First-principles data

Calculations on rhombohedral ScBi$_{2}$BO$_{6}$ in #146 with PET-OMat-S (machine-learned potential) yield a Hill-averaged shear modulus G$_{H}$ of 29.91 GPa, a Young's modulus (Voigt–Reuss–Hill average) of 78.30 GPa, an elastic stiffness c11 of 177.5 GPa, an elastic stiffness c12 of 90.19 GPa, an elastic stiffness c13 of 33.94 GPa and an elastic stiffness c33 of 60.74 GPa.

With HSE, we obtain for tetragonal PbAl$_{2}$HfO$_{6}$ in #121 (pressurized to 10 GPa) a computed E$_{g}$ of 3.41 eV.

With GGA-PBEsol, we obtain for tetragonal lutetium tantalate in #115 (pressurized to 2.5 GPa) an a of 3.517 Å, a c of 5.194 Å, a ρ of 10.85 g cm⁻³, a mean nearest-neighbor separation of 2.066 Å and an average of the 4 shortest interatomic distances from the Lu site of 2.121 Å. In experiments on LuTaO4 (phase not stated) at ambient pressure, the density is 9.75 g/cm³.

With GGA-PBE, we obtain for tetragonal Mg$_{2}$ScNbO$_{6}$ in #123 an atomic volume of 12.8 Å3/atom.